DFT results

With r²SCAN with HSE06 band edges + a hydrogenic model with r²SCAN's band mass, we obtain for titanium-site niobium in anatase titanium(IV) oxide (I41/amd) (remark: less sure for a partly filled d or f shell; the host's gap is unsure; this method missed its lab check) a transition level above valence band (+1/0) of 3.63 eV and a transition level below conduction band (+1/0) of 0.00 eV. In experiments on TiO2 (phase not stated), the defect level below the conduction band is 0.2 eV (for Nb, donor, impurity ionisation energy) and the defect level below the conduction band is 0.05 eV (for Nb, donor, approximate ionization energy).